DFT results

We ran r2SCAN+D3(BJ)-ATM on Pt2HfS6 in R-3, #148 and found that its atomic volume is 21 Å³/atom.